First-principles data

amorphous SiO2 with 4.1×10¹⁴ OH/cm², reaction PhCOOH → C7H5O2* + H* (by O-H scission, opening one of the surface's Si-O bonds; PhCOOH = benzoic acid), 1.45 nm² slab cell, gas phase at 10 Pa by transition-state theory on r2SCAN+rVV10 (remark: this method missed its lab check on sticking probabilities; one patch of a glass that a learned potential made; the product can fall back, so it assumes a further step that takes 1 s; the slab has a lower form; with estimated vibrations) -> log10 of the site-normalised net rate (s⁻¹) at 150 °C, parallel reactions not considered -9.1, log10 of the site-normalised net rate (s⁻¹) at 250 °C, parallel reactions not considered -8.9, log10 of the site-normalised net rate (s⁻¹) at 350 °C, parallel reactions not considered -9.6, log10 of the site-normalised net rate (s⁻¹) at 450 °C, parallel reactions not considered -10.2